Computed values

1. ZrO$_2$:Ga (Pca2₁, 6.25% cation-site substitution, 1.56% of O sites vacant for charge balance), coherent with the (111) plane of the polar phase at 0% biaxial strain, in its own most stable orientation, one SQS supercell (Zr$_{30}$Ga$_2$O$_{63}$): HSE06 on r2SCAN+rVV10 geometries (remark: not checked against measurements) theoretical VBM–CBM gap (counting any defect levels) 5.14 eV
2. perovskite-phase BaZrO$_3$ with 1 yttrium and 1 niobium co-substituted for zirconium in every 8 formula units, lowest-energy arrangement identified, zero stress, space group P4/m: DD-PBE0 on r2SCAN+rVV10 geometries (remark: not checked against measurements) theoretical VBM–CBM gap 4.42 eV
3. Y-substituted Pbca HfO$_2$ (antipolar orthorhombic), Y/(all cations) = 6.25%, compensating O vacancy site fraction = 1.56%, coherent with the (001) plane of the polar phase at +2% biaxial strain, in its own most stable orientation, one SQS supercell (Hf$_{30}$Y$_2$O$_{63}$): HSE06 on r2SCAN+rVV10 geometries (remark: not checked against measurements) theoretical VBM–CBM gap (counting any defect levels) 5.47 eV
4. layered hexagonal (held flat) AlN with Zn on 16.7% of the cation sites and Ti on 16.7% of the cation sites, clamped to the wurtzite phase's (0001) plane at +3% biaxial strain, one quasi-random Al32Zn8Ti8N48 cell: HSE06 on r2SCAN+rVV10 geometries (remark: this method missed its lab check) theoretical VBM–CBM gap (counting any defect levels) 1.25 eV
5. HfO$_2$:Al (Pca2₁, 12.5% cation-site substitution, 3.12% of O sites vacant for charge balance), (001) film with ε$_{xx}$ = ε$_{yy}$ = 0% in the film plane, one Hf$_{28}$Al$_4$O$_{62}$ SQS supercell, homogeneous reversal via space group Pbcm, O atoms traversing the cation planes: HSE06 on r2SCAN+rVV10 geometries (remark: a more distorted form of the stress-free polar phase is lower) theoretical VBM–CBM gap (at the transition state) 5.00 eV
6. lithium- and tantalum-codoped wurtzite AlN, with 8.33% and 8.33% of cation sites occupied, respectively, zero stress, single Al$_{40}$Li$_4$Ta$_4$N$_{48}$ SQS, lowest-energy unconstrained switching path found, 48 f.u. reversed: HSE06 on r2SCAN+rVV10 geometries theoretical VBM–CBM gap (at the transition state) 2.11 eV
7. Ti-doped polar orthorhombic HfO$_2$ (Pca2₁) with Ti on 6.25% of cation sites, coherent with the (111) plane of the polar phase at -2% biaxial strain, in its own most stable orientation, one SQS supercell (Hf$_{30}$Ti$_2$O$_{64}$): DFT-LDA (remark: not checked against measurements) theoretical VBM–CBM gap (counting any defect levels) 3.08 eV
8. cation-codoped polar orthorhombic Hf$_{0.5}$Zr$_{0.5}$O$_2$ containing Sr (3.12% of cation sites) and W (3.12% of cation sites), unstressed, disorder represented by a single Hf$_{15}$Zr$_{15}$SrWO$_{64}$ quasirandom cell: HSE06 on r2SCAN+rVV10 geometries (remark: not checked against measurements) theoretical VBM–CBM gap (counting any defect levels) 3.90 eV
9. Sn-doped t-ZrO$_2$ (P42/nmc, 6.25% Sn on cation sites), coherent with the (111) plane of the polar phase at +2% biaxial strain, in its own most stable orientation, one SQS supercell (Zr$_{30}$Sn$_2$O$_{64}$): HSE06 on r2SCAN+rVV10 geometries (remark: not checked against measurements; the tetragonal cell is distorted, and is tetragonal only on average) theoretical VBM–CBM gap (counting any defect levels) 5.72 eV
10. cation-codoped polar orthorhombic ZrO$_2$ containing La (6.25% of cation sites) and Nb (6.25% of cation sites), coherent with the (001) plane of the polar phase at -2% biaxial strain, in its own most stable orientation, one SQS supercell (Zr$_{28}$La$_2$Nb$_2$O$_{64}$): HSE06 on r2SCAN+rVV10 geometries (remark: not checked against measurements) theoretical VBM–CBM gap (counting any defect levels) 4.63 eV
11. α-In$_2$Se$_3$-type monolayer of AlInS$_2$Se with S-Al-Se-In-S stacking from the bottom, reversed form, fourfold metal above, in the cell of the polar form with fourfold metal below: DFT (PBEsol) (remark: not checked against measurements) theoretical VBM–CBM gap 1.39 eV
12. Sn-doped polar orthorhombic HfO$_2$ (Pca2₁) with Sn on 6.25% of cation sites, (001) thin film under 0% biaxial strain, one quasirandom Hf$_{30}$Sn$_2$O$_{64}$ supercell: HSE06 on r2SCAN+rVV10 geometries (remark: not checked against measurements) theoretical VBM–CBM gap (counting any defect levels) 5.58 eV
13. wurtzite AlN with Sr on 25% of the cation sites and Zr on 25% of the cation sites, stress-free, one quasi-random Al24Sr12Zr12N48 cell: HSE06 on r2SCAN+rVV10 geometries (remark: this method missed its lab check) theoretical VBM–CBM gap (counting any defect levels) 2.31 eV
14. wurtzite ZnO doped with Na on 8.33% of cation sites and charge-compensated by vacancies on 4.17% of the O sites, unstressed, disorder represented by a single Zn$_{44}$Na$_4$O$_{46}$ quasirandom cell: DFT-LDA (remark: the same calculation in HSE06 missed its lab check) theoretical VBM–CBM gap (counting any defect levels) 0.63 eV
15. anatase TiO2 with 4 V for Ti and 1 Ti vacancy in 12 formula units, lowest arrangement found, stress-free, space group P1: DD-PBE0 on r2SCAN+rVV10 geometries (remark: not checked against measurements) theoretical VBM–CBM gap 3.12 eV
16. SrHfO$_3$ perovskite with 2 Na on Sr sites and 1 oxygen vacancy per 8 f.u., most stable of the arrangements considered, mechanically free, symmetry Pm: DFT (PBEsol) (remark: not checked against measurements) theoretical VBM–CBM gap 2.82 eV
17. polar orthorhombic (Pca21) ZrO2 with Sr on 3.12% of the cation sites, compensating vacancies on 1.56% of the O sites and uncompensated vacancies on 1.56% of the O sites, stress-free, one quasi-random Zr31SrO62 cell: DFT (PBEsol) (remark: not checked against measurements) theoretical VBM–CBM gap (counting any defect levels) 1.39 eV
18. parallel-aligned van der Waals bilayer of MoSi$_2$N$_4$ with an AbBcBbA bottom layer and a BcCaCcB top layer, out-of-plane pressure of 8 GPa, stacking labeled bottom to top, anions in uppercase: rev-vdW-DF2 (remark: not checked against measurements) theoretical VBM–CBM gap 1.25 eV
19. parallel bilayer of Bi2SeTe2 in AbCaB AbCaB stacking, sites labeled bottom to top, uppercase for anions and lowercase for cations: HSE06 on r2SCAN+rVV10 geometries (remark: not checked against measurements) theoretical VBM–CBM gap 1.09 eV
20. wurtzite GaN with Mg on 8.33% of the cation sites and Hf on 8.33% of the cation sites, (0001) film at -2% biaxial strain, one quasi-random Ga40Mg4Hf4N48 cell, lowest unconstrained path found for polarization reversal in 48 formula units: HSE06 on r2SCAN+rVV10 geometries theoretical VBM–CBM gap (at the transition state) 3.12 eV
21. rock-salt MgO with 1 Li on Mg sites and 1 F on O sites in a 16-formula-unit supercell, lowest-energy arrangement identified, zero stress, space group I4mm: DD-PBE0 on r2SCAN+rVV10 geometries (remark: not checked against measurements) theoretical VBM–CBM gap 8.04 eV
22. HfO$_2$ in the tetragonal P42/nmc phase with 3.12% magnesium and 3.12% molybdenum substitution on the cation sublattice, unstressed, disorder represented by a single Hf$_{30}$MgMoO$_{64}$ quasirandom cell: HSE06 on r2SCAN+rVV10 geometries (remark: not checked against measurements) theoretical VBM–CBM gap (counting any defect levels) 3.51 eV
23. layered hexagonal AlN held planar, containing substitutional oxygen on 6.25% of anion sites compensated by vacancies on 2.08% of cation sites, clamped to the wurtzite phase's (0001) plane at +3% biaxial strain, Al47N45O3 cell: HSE06 on r2SCAN+rVV10 geometries (remark: this method missed its lab check) theoretical VBM–CBM gap (counting any defect levels) 4.89 eV
24. Zn/Sn co-doped rocksalt AlN with 4.17% Zn and 4.17% Sn on the cation sites, unstressed, disorder represented by a single Al$_{44}$Zn$_2$Sn$_2$N$_{48}$ quasirandom cell: r2SCAN meta-GGA (remark: the same calculation in HSE06 missed its lab check) theoretical VBM–CBM gap (counting any defect levels) 4.08 eV